Calculated properties

* WSi2 thermal ALD with alternating W(CO)6 and SiH3N(CH3)2 pulses, W(CO)6 first, on Si-terminated tetragonal WSi2(112), doses: 10 Pa for 2 s then 100 Pa for 10 s, with 5 s purges: a mean-field microkinetic model on rev-vdW-DF2 (worse than guessing on published processes) (remark: this model missed its lab check; growth from the precursor alone may be false; the model has no sink for the precursor's carbon, so any that stays limits growth; saturation is unsure, as dense layers rebuild the surface; no growth of WSi2, with solid C favoured; that may be false, as this functional puts deposition too far uphill; not yet steady) net growth per cycle of silicon at a deposition temperature of 400 °C 0.0050 atoms/nm², net growth per cycle of tungsten at a deposition temperature of 400 °C 0.00 atoms/nm²
* amorphous indium gallium zinc oxide with an atomic ratio of In:Ga:Zn = 1:4:1, O atom (bonded to 2 Ga and 1 Zn; 2.90 Å from the defect) at interstitial H (charge +1; as a hydroxyl; nearest metals Ga at 2.4 Å, Ga at 2.6 Å, In at 2.6 Å, Ga at 2.8 Å and Ga at 2.9 Å): LAK on r²SCAN geometries (remark: such values missed their lab check; a learned potential made the glass; includes a lasting rearrangement of the glass) ¹⁷O QCC (C_Q) 4.37 MHz
* Si(100)-(2×1), with one Cl on each dimer atom, etch step (*Si)2SiCl2 + HCl(g) → (*Si)SiCl3 + *SiH (HCl breaking the Si-Si back bond; once the site has reacted with 1 HCl), 1.18 nm² cell: transition-state theory on r²SCAN+rVV10 (remark: this method missed its lab check on barriers; includes the strain of a crowded layer) log10 of the reaction rate per free site (s⁻¹) from the gas at 1 Torr and 25 °C -22.7, log10 of the reaction rate per free site (s⁻¹) from the gas at 1 Torr and 250 °C -11.9, log10 of the reaction rate per free site (s⁻¹) from the gas at 1 Torr and 600 °C -6.0, base-10 logarithm of the forward rate constant in s⁻¹ at 25 °C, with the adsorbed state as the initial state -17.3, base-10 logarithm of the forward rate constant in s⁻¹ at 250 °C, with the adsorbed state as the initial state -5.4
* clean Rh(111), N atom (bonded to 3 Rh of the surface) of adsorbed atomic N, coverage = 1.01/nm2: PBEsol ΔSCF on r²SCAN+rVV10 geometries E_B(N 1s) (E_F = 0, calibrated to one experimental line) 397.67 eV
* P at the (11-24)[1-100] symmetric tilt grain boundary of hcp Ru, one impurity atom per 0.65 nm²: r2SCAN (remark: only its sign was checked against measurements; the host has moments that may be an artifact) Rice-Wang change in work of separation per solute atom, solute at its most stable site on either fracture surface (negative if embrittling) -1.20 eV, W_sep(segregated) − W_sep(clean), solute at the lowest-energy site on either fracture surface -0.30 J/m^2
* clean (010)-oriented β-Ga2O3 slab, ligand transfer O* + SiF4 → O-SiF3* + F*, which hands F to a top Ga atom (originally bonded to 3 O), simulation cell with a 1.37 nm² cross-section parallel to the surface: r²SCAN+rVV10 (remark: the saddle covers only a later part of the step; the surface is metastable, as it has a lower form) zero-point energy correction to the activation barrier, relative to the adsorbed state -0.01 eV, zero-point energy correction to the transition-state energy, relative to the separated reactants 0.03 eV
* neutral Sr atom interacting with a neutral Mo atom in vacuum, lowest potential curve found, separated-atom asymptote set to zero: scalar-relativistic LDA (remark: not checked against measurements) interaction energy at a separation of 2.4 Å -0.385 eV, interaction energy at a separation of 2.6 Å -0.560 eV, interaction energy at a separation of 2.8 Å -0.747 eV, interaction energy at a separation of 3 Å -0.932 eV
* 4H-silicon carbide (space group P63mc), V_C-O_C pair, 4H polytype, charge +1, spin 1/2, on the hexagonal site of C and the quasi-cubic site of C, about Cs symmetry, nucleus: O with 3 Si at 1.84 to 1.85 Å, part of the defect, 3.71 Å from the atom with the most spin: PBEsol on HSE06 geometries ¹⁷O A_iso 2.38 MHz, b(¹⁷O) in A∥ = a + 2b 0.12 MHz, oxygen-17 quadrupole coupling constant (QCC) 5.98 MHz, Voronoi spin population of the atom -0.002 electrons
* BCl3 adsorbate on a bare β-Si3N4(0001) slab, non-dissociative adsorption, θ = 0.67 nm⁻²: r²SCAN+rVV10 (remark: the surface is metastable, as it has a lower form; at best metastable, as a reacted form is lower in r2SCAN+rVV10) deformation energy of the substrate 0.69 eV, distortion energy of the adsorbate, E_dist,ads 1.24 eV, interaction energy (E_int) of the distorted fragments, adsorbate and surface -3.74 eV, nonlocal dispersion contribution to the adsorption energy -0.40 eV, ΔZPE of adsorption 0.04 eV, ω_max of the adsorbate (harmonic) 1009 cm-1
* vacuum-separated HfO2 (011) slab containing 8 cation layers and constructed from the monoclinic structure (space group P21/c), each surface carrying 1 added HCl per 37 Å²: one-shot HSE06 on r²SCAN+rVV10 orbitals and geometries (remark: this method missed its lab check; sensitive to the arrangement of H; the k-mesh can miss a band edge) ionization energy (IE) from the bulk VBM to the mean vacuum level of the two faces 8.71 eV
* dissociation of adsorbed SiC into C* and Si* on Mo(110): r²SCAN+rVV10//rev-vdW-DF2 (remark: the same calculation in rev-vdW-DF2 missed its lab check) reaction barrier measured from the adsorbed reactant 0.30 eV
* gas-phase dissociative electron attachment e⁻ + BMe2(SiCl3) → BMe2⁻ + SiCl3: B2GP-PLYP-D3(BJ)//ωB97X-D3(BJ) (remark: not checked against measurements) 0 K thermochemical limit for the reaction 3.82 eV
* amorphous InGaZnO4, O atom (bonded to 1 In, 1 Ga and 1 Zn; 3.83 Å from the defect) at an O vacancy (charge +2; the missing O was bonded to 2 Ga and 1 Zn; nearest metals Ga at 2.3 Å, Zn at 2.4 Å, Ga at 2.4 Å, Ga at 3.1 Å and In at 3.5 Å): HSE06 on r²SCAN geometries (remark: such values missed their lab check; a learned potential made the glass) ¹⁷O QCC (C_Q) 5.51 MHz
* gaseous AlHMe2⁺, doublet, cation of: hydridodimethylaluminium (DMAH): ωB97X-D3(BJ) zero-point energy correction 2.055 eV
* the reaction cyclo[CH(O)CHCHCHCH]* → (Cp)* + O* on W(110): r²SCAN+rVV10//rev-vdW-DF2 (remark: the same calculation in rev-vdW-DF2 missed its lab check) reaction barrier measured from the adsorbed reactant 0.28 eV
* a 4-layer stack of H-MoTe2 in AbA BaB AbA BaB stacking, sites lettered from the bottom, anions in capitals: HSE06 on r²SCAN+rVV10 geometries (remark: not checked against measurements) fraction of the CBM probability density in layer 1 from the bottom 14 %, fraction of the CBM probability density in layer 2 from the bottom 36 %, fraction of the CBM probability density in layer 3 from the bottom 36 %, fraction of the CBM probability density in layer 4 from the bottom 14 %
* clean Co(0001), reaction Ru(tmm)(CO)3 → C7H5O3Ru* + H* (by C-H scission; Ru(tmm)(CO)3 = tricarbonyl(trimethylenemethane)ruthenium) at a full inhibitor layer of acetylacetone (enol) (bound by Hacac → C5H7O2* + ½ H2; 2.7 per nm²), 10 Pa gas pressure, 1.47 nm² cell: transition-state theory on optB88-vdW//r²SCAN+rVV10 (remark: not checked against measurements; an unconfirmed saddle; the inhibitors move aside, over an unknown barrier; the top may be a constrained point on the way into the layer; with estimated vibrations) E_a(from adsorbed state, 250 °C) in the Arrhenius rate law 1.56 eV, log k (base 10, k in s⁻¹) for the surface reaction from the adsorbed state at 250 °C -2.8, log10 k_r (reverse reaction, k_r in s⁻¹) at 250 °C 9.3, log10 of the fraction of impinging molecules that react at 250 °C -18.0
* H–acac bond cleavage in adsorbed Hacac to give acac* and H* on the (211) face of Ir, Hacac: acetylacetone (enol), acac: acetylacetonate: harmonic transition-state theory on RPBE//rev-vdW-DF2 log10 of the forward rate constant in s⁻¹ at 200 °C 6.7, log10 of the forward rate constant in s⁻¹ at 300 °C 7.9, log10 of the forward rate constant in s⁻¹ at 400 °C 8.7, log₁₀(k_−1/s⁻¹), reverse step, per site with θ = 1 for each reacting adsorbate, T = 300 °C 0.5, reactive sticking coefficient at 300 °C (log10) -4.5
* gaseous PF4, name: phosphorus tetrafluoride: binary-encounter-Bethe (BEB) theory on Hartree-Fock orbitals with an ωB97M-V threshold (remark: not checked against measurements) rate coefficient for ionization by electron impact (Maxwell–Boltzmann distribution, k_BT_e = 2 eV) 3e-17 m³/s, rate coefficient for ionization by electron impact (Maxwell–Boltzmann distribution, k_BT_e = 3 eV) 2.8e-16 m³/s, rate coefficient for ionization by electron impact (Maxwell–Boltzmann distribution, k_BT_e = 5 eV) 2.6e-15 m³/s, rate coefficient for ionization by electron impact (Maxwell–Boltzmann distribution, k_BT_e = 10 eV) 2.1e-14 m³/s
* ordered Ga0.125Al0.875N (space group Cm), S_N center, atomically ordered alloy, substitution at the 4b Wyckoff site, 4 neighbouring Al atoms, average site–Al distance 1.89 Å: HSE06 (remark: a lower state may be missing; this method missed its lab check) highest stable charge q 1 e, lower limit of the stable charge states 0.00 e
* gaseous RuO(OH)2⁻, doublet, anion of: dihydroxooxoruthenium: PBE0-D3(BJ)//ωB97X-D3(BJ) electronic spin-state splitting E_quartet − E_doublet 0.53 eV
* sinoite (disilicon dinitride oxide), Zn_Si center: r²SCAN with HSE06 band edges + a polaron self-interaction correction (remark: an unsure finite-size correction; the host's gap may be too narrow; the carriers probably lie mostly on the host's atoms) ε(2−/−) − E_v 2.57 eV, E_c − ε(2−/−) 4.05 eV
* [Ag(NH3)4]⁺(aq), tetrahedral shape, 2S + 1 = 1: B3LYP-D4/C-PCM with no outer waters shortest bond length from Ag to ammonia 2.389 Å, longest bond length from Ag to ammonia 2.397 Å
* niobium arsenide (space group I41md), freestanding 1.18-nm-thick (001)-oriented thin film, asymmetric slab of 8 atomic layers, ordered O adlayer (8.3 atoms/nm²) on the Nb-terminated top surface, 300 K, transport along the higher-conductivity in-plane <100> direction: r2SCAN (remark: not checked against measurements) ballistic conductance per unit width at E − E_F = -0.2 eV 5.74 G₀/nm, ballistic conductance per unit width at E − E_F = -0.1 eV 5.21 G₀/nm, ballistic conductance per unit width at E − E_F = +0.1 eV 3.71 G₀/nm, ballistic conductance per unit width at E − E_F = +0.2 eV 3.79 G₀/nm
* a-HfO2/1L-WSe2 heterostructure, mean line of the regular Hf atoms inside the amorphous HfO2 in a stack: PBEsol ΔSCF on HSE06+D3(BJ) geometries (remark: one small model of the interface) difference of the Hf 4f binding energy from that of gaseous HfF4 (the solid's counted from the valence band maximum of monolayer WSe2, and the gas's from the vacuum level) -8.93 eV
* Cl substituting for Al at the coincidence interface of Al-terminated θ-CuAl2(001) with Ti(0001), one solute atom per 1.08 nm², matched at 3:15 surface cells, rotated by 15°, Ti strained by 0.1% and -3.6%: RPBE (remark: not checked against measurements; an idealized interface, with no sites tried inside the Ti; the partner has distorted; the interface was relaxed in a higher electronic state) lowest segregation energy, referenced to a substitutional site in bulk CuAl2 (negative values favour segregation) -1.32 eV
* monoclinic (P21/c) HfO2 where La and Al occupy 3.12% and 3.12% of the cation sites and compensating vacancies occupy 1.56% of the O sites, fully relaxed, single Hf30LaAlO63 SQS: HSE06 on r²SCAN+rVV10 geometries (remark: not checked against measurements) calculated band gap (counting any defect levels) 4.99 eV
* bilayer van der Waals heterostructure of SnSe2 on ZrSe2 with parallel AbC AbC stacking, stacking listed bottom to top, anions in uppercase, layers strained to a common in-plane lattice constant: r²SCAN+rVV10 (remark: not checked against measurements) Γ-point valence band edge referenced to the upper vacuum level -6.049 eV, layer 1 contribution to the VBM (layers counted from the bottom) 98 %, layer 2 contribution to the VBM (layers counted from the bottom) 2 %, conduction band edge at M with respect to the vacuum level above the slab -5.306 eV, fraction of the CBM probability density in layer 1 from the bottom 50 %, fraction of the CBM probability density in layer 2 from the bottom 50 %
* gaseous SiCl3I, name: trichloroiodosilane: B2GP-PLYP-D3(BJ)//ωB97X-D3(BJ) (remark: not checked against measurements) AEA 1.14 eV, VDE of the anion 2.71 eV
* CNH2(ads) → NH2(ads) + C(ads) on Si-terminated TaSi2(10-12): optB88-vdW//rev-vdW-DF2 (remark: the same calculation in rev-vdW-DF2 missed its lab check; the surface itself rearranges) reaction barrier measured from the adsorbed reactant 1.11 eV
* CF2 adsorbed on bare Cu2O(111), coverage 0.81 per nm², reacted: split into CF (on Cu and O) and F (on Cu), 1 C-F bond opened: HSE06-D3//r²SCAN+rVV10 (remark: not checked against measurements; other products may be lower) energy of reactive adsorption from the gas phase, negative for exothermic adsorption -3.00 eV
* Re2Al (space group I4/mmm), migration of a lattice Al atom into a neighboring V_Al site, migration path of 4.22 Å, initial-to-final site vector (-1, 1, 0) in crystal coordinates: r2SCAN (remark: not checked against measurements) migration barrier 8.17 eV